Simulation summary

## AlMo2N5 (space group P-1)
DFT-r2SCAN results
formation energy per atom: -0.6 eV/atom